With HSE, we obtain for W_i in monoclinic HfO2 (P21/c) (charge -1, spin 1/2, about C1 symmetry, nucleus: Hf with 7 O at 2.07 to 2.24 Å, 2.88 Å from the atom with the most spin) (remark: hardly checked against measurements for such a metal; the isotropic part lacks core polarization) a principal ¹⁷⁷Hf hyperfine value (smallest in size) of -6.48 MHz, a principal ¹⁷⁷Hf hyperfine value (middle in size) of -7.02 MHz and a principal ¹⁷⁷Hf hyperfine value (largest in size) of -8.63 MHz.
With ωB97M-V//ωB97X-D3(BJ), we obtain for RhFCl⁻(g) → RhCl⁻(g) + F(g) (remark: not checked against measurements; spin-contaminated) a dissociation energy at 0 K of 5.35 eV.
Calculations on Pd on Ge's site in diamond-cubic Ge (Fd-3m) with r²SCAN (remark: the spin is unsure) yield a unpaired electrons (charge 0) of 0.0, a unpaired electrons (charge -1) of 1, a unpaired electrons (charge -2) of 0.0 and a local moment on the Pd atom (charge -1, in its PAW sphere) of 0.20 μB.
With scalar-relativistic Hartree-Fock, we obtain for an isolated pair of neutral Nb and Rh atoms (lowest electronic state found, relative to the separate atoms) (remark: not checked against measurements) an interaction energy (0.7 Å apart) of 903.5 eV, an interaction energy (0.8 Å apart) of 533.5 eV, an interaction energy (0.9 Å apart) of 312.7 eV, an interaction energy (1 Å apart) of 186.2 eV, an interaction energy (1.1 Å apart) of 112.7 eV and an interaction energy (1.2 Å apart) of 68.84 eV.